Computed values

Formula & Symmetry & Case & Method & Remark & Result \\
\hline
amorphous mixed oxide of indium, gallium and zinc in the atomic proportions 2:1:3 & - & Ga atom (bonded to 4 O; 3.69 Å from the defect) at an O vacancy holding two H (charge 0; as two H on metals; the missing O was bonded to 2 In and 2 Zn; nearest metals In at 2.2 Å, In at 2.2 Å, Zn at 2.4 Å, Zn at 3.1 Å and Zn at 3.1 Å) & HSE06 on r2SCAN geometries & such values missed their lab check; a learned potential made the glass & quadrupole coupling C_Q of ⁷¹Ga 8.4 MHz \\
gaseous HfF4(py) & - & name: tetrafluoro(pyridine)hafnium & G0W0@ωB97X-D3(BJ)//ωB97X-D3(BJ) & not checked against measurements & binding energy of occupied level 1 (counted from the highest, with levels of like energy grouped) 10.7 eV; binding energy of occupied level 2 (counted from the highest, with levels of like energy grouped) 11.6 eV; binding energy of occupied level 3 (counted from the highest, with levels of like energy grouped) 12.1 eV; binding energy of occupied level 4 (counted from the highest, with levels of like energy grouped) 13.8 eV; binding energy of occupied level 5 (counted from the highest, with levels of like energy grouped) 14.1 eV; binding energy of occupied level 6 (counted from the highest, with levels of like energy grouped) 14.2 eV \\
cubic Y2O3 & Ia-3 & Zr on Y's site, on the Y site with 6 O neighbours at a mean 2.28 Å, net spin 0 μB at charge +1 and 1 μB at charge 0, in a metastable form at charge +1 & r²SCAN & such energies were too low in their lab check & vertical photoionization energy (electron release from charge 0) 1.61 eV \\
SiH3(NMe2) on the adsorbate-free Ru(10$\bar{1}$0) surface & - & coverage 1.09 per nm², reacted: split into SiC2H6N (on Ru) and 3 × H (on Ru), 3 Si-H bonds opened & r2SCAN+rVV10 & - & shortest bond from adsorbate Si to surface Ru 2.44 Å; shortest bond from adsorbate H to surface Ru 1.82 Å \\
clean anatase TiO$_2$(101) & - & reaction SiH(NMe2)3 → SiH(NMe2)2* + NMe2* (dissociative adsorption), computational cell spanning 1.16 nm^2 & HSE06-D3(BJ)//r2SCAN+rVV10 & - & theoretical gap of the thin slab with its surface states (before the step) 4.04 eV; highest occupied level of the slab (before the step, relative to vacuum) -8.58 eV; lowest unoccupied level of the slab (before the step, relative to vacuum) -4.55 eV; theoretical gap of the thin slab with its surface states (at the transition state) 1.53 eV; theoretical gap of the thin slab with its surface states (with the products adsorbed) 2.19 eV \\
initially bare amorphous HfO$_2$, then with 15.1 HF per nm² added & - & recoil ejection of HfF3 from the surface, single-trajectory MD, 14.88 eV recoil of the whole HfF$_3$ group along the outward surface normal, 3 Hf-F bonds to the surface, Hf 1.54 Å below the highest atom, 1.19 nm² cell, 0 K, departing fragment including ligands taken along by the kicked atoms and excluding any that broke off & r2SCAN molecular dynamics & may be off, as the trajectory didn't conserve energy well; a learned potential made the glass & force pulling the departing fragment back (at 131.8 fs) 3.05 eV/Å; force pulling the departing fragment back (at 154.3 fs) 1.73 eV/Å; force pulling the departing fragment back (at 178.3 fs) -0.58 eV/Å; force pulling the departing fragment back (at 200.8 fs) 3.25 eV/Å \\
an intermediate of the gas-phase oxidative addition CoCl2 + N2H4 → Co(NH2)2Cl2 & - & quartet, with both the old and the new bonds & ωB97M-V//ωB97X-D3(BJ) & not checked against measurements & enthalpy at 298 K relative to the separated reactants -116.2 kJ/mol \\
Cu & Fm-3m & ordered alloy with Zn on 1 of 16 Cu sites, neutral Cu15Zn cell of symmetry Im-3m, in tension along [110], other stresses relaxed & RPBE & not checked against measurements; earlier instabilities weren't tested & ideal tensile strength (first peak of the true stress) 4.25 GPa; engineering tensile strain at the peak stress 7.5 %; change in the ideal tensile strength from the pure host's -4.1 % \\
centrosymmetric orthorhombic (Pbcn) HfO$_2$ with La dopants on 6.25% and Ta dopants on 6.25% of the metal sites & - & on a (001) polar-phase template at -2% epitaxial strain, in its own energetically favored orientation, one Hf$_{28}$La$_2$Ta$_2$O$_{64}$ quasirandom configuration & HSE06 on r2SCAN+rVV10 geometries & not checked against measurements & energy relative to the polar Pca21 film -50.2 meV per formula unit \\
N vacancy near the Si$_3$N$_4$/GaN interface, polar faces of GaN & - & 3.4 Å deep in a-Si$_3$N$_4$ on Ga-face GaN (0001), interface 1 & HISS & one site in one model; shallow levels aren't counted & stable charge with the Fermi level at the VBM of GaN 1 e; stable charge with the Fermi level at the CBM of GaN -1 e \\
CuAu-I GaAlAs$_2$ & - & Ir substitutional on Ga (Ir$_{Ga}$), ordered phase of the alloy & DD-RSH-CAM & spin-orbit coupling matters here, and is left out; less sure for a partly filled d or f shell; a charge may not be stable & transition level above valence band (+2/+1) 0.24 eV; transition level below conduction band (+2/+1) 1.78 eV; transition level above valence band (-1/-2) 1.94 eV; transition level below conduction band (-1/-2) 0.08 eV \\
the reaction Mo(N(CH3)2)4* → Mo(N(CH3)2)3* + N(CH3)2* on Mo(321) precovered with 10.8 O per nm² & - & 1.67 nm² cell & harmonic transition-state theory on rev-vdW-DF2 & this method missed its lab check on clean surfaces' barriers; the layer rearranges into a higher form than its reference, and a lower one may exist; the barrier may be far too high, as the path may not begin at the reactant's lowest pose; may be too fast, as any rise to the separated fragments isn't counted & log10 of the forward rate constant in s⁻¹ (200 °C) 6.8; log10 of the forward rate constant in s⁻¹ (300 °C) 7.8; log10 of the forward rate constant in s⁻¹ (400 °C) 8.6 \\
interstitial H in amorphous In-W oxide (In:W = 5:1) & - & 165-atom sample no. 5 & r2SCAN + transition-state theory & a learned potential made the glass; the activation energy is too high, to judge by measurements on In-Ga-Zn oxides & activation energy of the defect's diffusivity (charge +1, 100 to 400 °C) 0.99 eV; log10 of the diffusivity's Arrhenius prefactor in cm²/s (charge +1, 100 to 400 °C) -2.1 \\
the reaction SiHCl* → SiH* + Cl* on Si/Ti-terminated Ti5Si3(0001) & - & - & rev-vdW-DF2 & not checked against measurements; the program warned about an electronic state & reaction energy (each species adsorbed separately) -1.10 eV \\
dissociation of adsorbed Ta(CH$_3$)$_3$Cl$_2$ into adsorbed Ta(CH$_3$)$_3$Cl and Cl on the I-covered, Si-terminated TaSi$_2$(10$\bar{1}$2) surface (6.5 I nm⁻²) & - & periodic surface cell of 1.53 square nanometres & rev-vdW-DF2 & this method missed its lab check on clean surfaces' barriers; the saddle has no imaginary mode on a rigid slab; the surface itself rearranges; the layer rearranges into a higher form than its reference, and a lower one may exist; the search may have missed a lower arrangement of the layer; the saddle is mainly another motion than the bond's breaking; it binds differently on the clean surface & energy of the transition state less that on the clean surface, both relative to the gas 2.30 eV \\
reaction EtCpH* → (EtCp)* + H* on Al-terminated NiAl(100) & - & EtCpH: 1-ethylcyclopentadiene & optB88-vdW//rev-vdW-DF2 & not checked against measurements & reaction energy (each species adsorbed separately) -0.24 eV \\
oxidation of the Ge–Si bond in SiGe (modeled by the cluster Ge(SiH$_3$)$_3$-SiH$_3$) by H$_2$O$_2$ combined with HF in aqueous solution & - & 3 additional explicit water molecules, 1 M preassociated etchant, stepwise oxidation & PBE0-D3(BJ)/SMD//B3LYP-D4 & this method missed its lab check; in ωB97M-V/SMD it lies below a neighboring minimum, so is no barrier from that side & Gibbs energy of the first transition state relative to the separated reactants (Si-O forms and 2 H transfers, 25 °C) 91.4 kJ/mol \\
gaseous GaCl3(PMe3) & - & name: trichloro(trimethylphosphine)gallium & binary-encounter-Bethe (BEB) theory on G0W0 levels//ωB97X-D3(BJ) & not checked against measurements & total electron-impact ionization cross section at 100 eV 24.7 Å²; total electron-impact ionization cross section at 200 eV 19.4 Å²; total electron-impact ionization cross section at 500 eV 11.4 Å²; total electron-impact ionization cross section at 1000 eV 6.98 Å² \\
amorphous Ga-Zn-O with Ga:Zn = 2:1 & - & O atom (bonded to 3 Ga; 2.62 Å from the defect) at an O vacancy (charge +2; the missing O was bonded to 2 Ga and 1 Zn; nearest metals Ga at 2.3 Å, Zn at 2.3 Å, Ga at 2.4 Å, Ga at 3.1 Å and Ga at 3.4 Å) & r²SCAN & such values missed their lab check; a learned potential made the glass & quadrupole coupling C_Q of ¹⁷O 6.52 MHz; field-gradient asymmetry η 0.46 \\
4H-SiC & - & C-Cl pair (C$_{Si}$–Cl$_{C}$), C at the h site, Si at the k site, total moment 0 μB for q = +3 and 1 μB for q = +2, metastable geometry for q = +2 & HSE06 & - & mass-weighted displacement ΔQ between the charge states (+3/+2) 0.67 amu^½ Å; largest displacement of an atom between the charge states (+3/+2) 0.07 Å \\
splitting of the silicon–nitrogen bond of SiF$_2$-NH in the SiF$_2$NH(SiH$_2$NH)$_3$ ring, a molecular model of silicon nitride, on reaction with HF in water & - & associative pathway, 3 additional explicit waters, etchant concentration 1 mol/L & ωB97M-V/SMD//B3LYP-D4 & this method missed its lab check & electronic energy of the third intermediate relative to the separated reactants (adduct) -68.7 kJ/mol; electronic energy of the fourth intermediate relative to the separated reactants (adduct) -67.8 kJ/mol; electronic energy of the fourth transition state relative to the separated reactants (3 H transfers) -45.1 kJ/mol; electronic energy of the fifth intermediate relative to the separated reactants (adduct) -135.3 kJ/mol; electronic energy of the fifth transition state relative to the separated reactants (Si-N breaks) -89.1 kJ/mol; electronic energy of the product complex relative to the separated reactants -121.4 kJ/mol \\
aqueous conversion of [VO(NH3)(OH)(H2O)3]⁺ (distorted octahedral, doublet) to [VO(NH3)(OH)(H2O)2]⁺ (trigonal bipyramidal, doublet) & - & water gained or lost referenced to the liquid & ωB97M-V/SMD//B3LYP-D4 with no outer waters & not checked against measurements & standard Gibbs energy change at 25 °C 0.9 kJ/mol \\
amorphous mixed oxide of indium, gallium and zinc in the atomic proportions 1:1:2 & - & O atom (bonded to 1 In and 3 Zn; 2.93 Å from the defect) at an O vacancy (charge +2; the missing O was bonded to 4 Zn; nearest metals Zn at 1.9 Å, Zn at 2.2 Å, Zn at 2.4 Å, Zn at 2.7 Å and Zn at 2.9 Å) & r²SCAN & such values missed their lab check; a learned potential made the glass & quadrupole coupling C_Q of ¹⁷O 1.84 MHz; field-gradient asymmetry η 0.56 \\
H-adatom-decorated Y_W in isolated 1L 2H-WS$_2$ & - & - & r2SCAN+rVV10 & - & most stable charge with Fermi level in mid gap -1 e \\
diamond(001)-2×1 with H on all other surface sites & - & reaction PH2* → PH* + H* (decomposition of an adsorbed fragment; the group's H moves to a surface C atom that is bonded to its site) at the two atoms of one dimer (C-PH2 and bare C), 1.01 nm² simulation cell & HSE06-D3(BJ)//r2SCAN+rVV10 & r2SCAN+rVV10 missed its lab check on barriers & activation barrier 0.70 eV; reverse barrier 1.78 eV \\
iPrOH adsorbed on bare wurtzite ZnO(10-10) & - & associative (non-dissociative) adsorption at 0.75 nm⁻² & ωB97M-V//r2SCAN+rVV10 & - & adsorption energy (negative if bound) -1.60 eV \\
stibnite Sb$_2$S$_3$ & - & Pt substitutional on Sb (Pt$_{Sb}$), Wyckoff position 4c, coordinated by 5 S at an average distance of 2.70 Å & r2SCAN+rVV10 & this charge state isn't settled & distance from the Pt atom to its nearest neighbour, S (charge +1) 2.34 Å; displacement of the Pt atom from the lattice site (charge +1) 0.40 Å; distance from the Pt atom to its nearest neighbour, S (charge 0) 2.38 Å; displacement of the Pt atom from the lattice site (charge 0) 0.35 Å; distance from the Pt atom to its nearest neighbour, S (charge -1) 2.36 Å; displacement of the Pt atom from the lattice site (charge -1) 0.15 Å \\
amorphous Ga-Zn-O with Ga:Zn = 5:1 & - & O atom (bonded to 3 Ga; 3.09 Å from the defect) at an O vacancy with one H 2.4 Å away (charge -1; as H on metal; the missing O was bonded to 3 Ga; the metals nearest to the vacant site are Ga at 1.5 Å, Ga at 1.7 Å, Ga at 2.1 Å, Ga at 3.1 Å and Zn at 3.4 Å) & HSE06 on r2SCAN geometries & such values missed their lab check; a learned potential made the glass; metals trap two of the electrons & quadrupole coupling C_Q of ¹⁷O 3.86 MHz \\
one adsorbed In atom on an Rh(111) substrate & - & - & PBEsol & - & distance to the nearest Rh atom (at the easiest hop's saddle) 2.64 Å; height above the clean surface's outermost atom (at the easiest hop's saddle) 2.26 Å; Bader charge (at the easiest hop's saddle) 0.48 e; magnitude of its Hirshfeld spin moment (at the easiest hop's saddle) 0.00 μB \\
Si$_2$H$_6$* → SiH$_3$SiH$_2$* + H* on Ir(111) with 2.5 Me-amd per nm² & - & 1.61 nm² cell, Me-amd: N,N'-dimethylacetamidinate & r2SCAN+rVV10//rev-vdW-DF2 & the same calculation in rev-vdW-DF2 missed its lab check on clean surfaces' barriers; a bond is so stretched that an adsorbate may be little more than its pieces; the saddle is mainly another motion than the bond's breaking; further bonds break past the saddle & reverse activation barrier from the separately adsorbed products 2.70 eV \\
SiO$_2$(101) (α-cristobalite, 4.9 single silanols/nm²) & - & band of the Si-O stretch of OH bonded to Si (mixed with the motion of the slab's own bonds; bend of OH bonded to Si; the lower in wavenumber of 2 such; 2 modes per cell) at the reacting site after the step O-Hf(C5H5)2Cl* + H2O → O-Hf(C5H5)2(OH)* + HCl (earlier: HfCp2Cl2 binds at O-H and loses Cl as HCl), slab model with a cell area of 1.6 nm² & r2SCAN+rVV10 & not checked against measurements; the product may have lower forms & infrared intensity (per cell, field normal to the surface) 110 km/mol \\
Ni$_3$Si & Pm$\bar{3}$m & Mo diffusing interstitially & RPBE on r2SCAN geometries & not checked against measurements & migration barrier (in all three dimensions) 1.34 eV; solution energy at the highest saddle (against bulk Mo) 5.60 eV \\